First-principles data

compound & space group & case & functional & remark & result \\
\hline
the reaction TaCl* → Ta* + Cl* on Si-terminated TaSi2(10-12) & - & - & harmonic transition-state theory on RPBE//rev-vdW-DF2 & - & log10 of the forward rate constant in s⁻¹ (200 °C) -7.0; log10 of the forward rate constant in s⁻¹ (300 °C) -3.6; log10 of the forward rate constant in s⁻¹ (400 °C) -1.3; log10 of the backward rate constant in s⁻¹ (300 °C, per site at unit coverages) 9.8 \\
an isolated pair of neutral Be and Fe atoms & - & lowest electronic state found, positive if the Fe end is positive & scalar-relativistic r2SCAN & - & dipole moment (0.1 Å apart) 2.25 D; dipole moment (0.125 Å apart) 2.33 D; dipole moment (0.15 Å apart) 2.33 D; dipole moment (0.2 Å apart) 2.27 D; dipole moment (0.25 Å apart) 2.25 D; dipole moment (0.3 Å apart) 2.26 D \\
the gas-phase abstraction Mo(N(CH3)2)4 + OH → Mo(CH3NCH2)(N(CH3)2)3 + H2O & - & - & ωB97M-V//ωB97X-D3(BJ) & this method missed its lab check on activation energies; spin-contaminated; part of the path wasn't followed, so the barrier may be higher & activation enthalpy at 298 K (from separated reactants, doublet path) -136.6 kJ/mol \\
zinc-blende indium(III) antimonide & F-43m, no. 216 & B on the Sb site (B_Sb) & r2SCAN+rVV10 with HSE06 band edges + a hydrogenic model with r2SCAN's band mass & an unsure finite-size correction; spin-orbit coupling matters here, and is left out; this method missed its lab check & transition level above valence band (0/-1) 0.02 eV; transition level below conduction band (0/-1) 0.34 eV; transition level above valence band (-1/-2) 0.07 eV; transition level below conduction band (-1/-2) 0.29 eV \\
amorphous mixed oxide of indium, gallium and zinc in the atomic proportions 1:1:4 & - & Zn atom (bonded to 4 O; 3.83 Å from the defect) at interstitial H (charge -1; as a hydroxyl; nearest metals Zn at 2.4 Å, Zn at 2.5 Å, Ga at 2.5 Å, Ga at 2.8 Å and In at 3.2 Å) & r²SCAN & such values missed their lab check; a learned potential made the glass; it may ionize in a larger cell; metals trap two of the electrons, and in HSE06 such forms are almost never as stable as charge +1; includes a lasting rearrangement of the glass; the sign means little, as η is near 1 & quadrupole coupling C_Q of ⁶⁷Zn 24.1 MHz; field-gradient asymmetry η 0.91 \\
bixbyite In2O3 & Ia-3 & N on O's site next to Si on In's site, charge +1, spin 1/2, on the In site with 6 O at a mean 2.19 Å, about C1 symmetry, nucleus: O with 1 Si at 1.68 Å and 2 In at 2.44 to 2.45 Å, 2.86 Å from the atom with the most spin & r2SCAN on HSE06 geometries & this charge is never the stable one; in a test radical the isotropic part was over 25% off the all-electron value & isotropic ¹⁷O hyperfine coupling a -6.14 MHz; axial ¹⁷O hyperfine coupling b (A∥ = a + 2b) -4.90 MHz \\
C–H bond scission in adsorbed ethylcyclopentadienyl to give cyclo[C(CHCH3)CHCHCHCH]* + H* on Ir(111) & - & - & optB88-vdW//rev-vdW-DF2 & the same calculation in rev-vdW-DF2 missed its lab check & activation barrier from the adsorbed reactant 0.51 eV \\
free pair of neutral platinum and gold atoms & - & lowest electronic state found, positive if the Au end is positive & scalar-relativistic r2SCAN & - & dipole moment (0.45 Å apart) -0.03 D; dipole moment (0.5 Å apart) -0.03 D; dipole moment (0.6 Å apart) -1.09 D; dipole moment (0.7 Å apart) -1.32 D; dipole moment (0.8 Å apart) -0.77 D; dipole moment (0.9 Å apart) 0.32 D \\